Calculated properties

Task: estimate the DD-PBE0 on HSE06 geometries result for In on Hf's site next to N on O's site in monoclinic HfO2 (space group P21/c) (charge +1, spin 1/2, on the O site with 3 Hf at a mean 2.08 Å, about C1 symmetry, nucleus: Hf with 6 O at 2.05 to 2.24 Å and 1 N at 2.25 Å, 2.25 Å from the atom with the most spin) (remark: the isotropic part lacks core polarization).
Answer: isotropic ¹⁷⁷Hf hyperfine coupling a -16.0 MHz and axial ¹⁷⁷Hf hyperfine coupling b (A∥ = a + 2b) -0.82 MHz